DFT results

LuNbAl<sub>4</sub> (F-43m)
functional: r2SCAN
energy of formation: -0.5 eV per atom

Al4N3P (P3m1)
functional: r2SCAN-L
energy of formation: -1.1 eV per atom

TiZrBi (I4/mmm)
functional: TM
energy of formation: -0.2 eV per atom

ZrTi<sub>2</sub>CuIn<sub>2</sub> (I4/mmm)
functional: r2SCAN
energy of formation: -0.2 eV per atom

IrRhHgGa (F-43m)
functional: vdW-DF2
energy of formation: 0.1 eV per atom

V<sub>4</sub>FeW<sub>3</sub> (Im-3m)
functional: PET-OMat-S (machine-learned potential)
energy of formation: -0.1 eV per atom

RuWP<sub>2</sub> (P6<sub>3</sub>/mmc)
functional: r2SCAN
energy of formation: -0.4 eV per atom

GaAl<sub>3</sub>As<sub>3</sub>Sb (P3m1)
functional: PBEsol
energy of formation: -0.3 eV per atom

In<sub>4</sub>AlP<sub>4</sub>Bi (Imm2)
functional: optB86b-vdW
energy of formation: -0.2 eV per atom

Rb<sub>2</sub>MgThSe<sub>4</sub> (P2/m)
functional: PET-OMat-S (machine-learned potential)
energy of formation: -1.5 eV per atom

MoAg (P2<sub>1</sub>/m)
functional: HSE06
remark: doubtful: it includes the strain energy of another functional's geometry
energy of formation: 0.5 eV per atom

CaAs<sub>2</sub> (P2<sub>1</sub>/m)
functional: r2SCAN
energy of formation: -0.9 eV per atom

Ba<sub>2</sub>AuCu (Fm-3m)
functional: vdW-DF-cx
energy of formation: -0.3 eV per atom

MgTaIrZn (F-43m)
functional: MS2
energy of formation: -0.3 eV per atom

In<sub>3</sub>Al<sub>3</sub>N<sub>2</sub>Sb<sub>4</sub> (P3m1)
functional: PBEsol
energy of formation: 0.2 eV per atom

LaH<sub>2</sub>Br (R-3m)
functional: rVV10
energy of formation: -1.3 eV per atom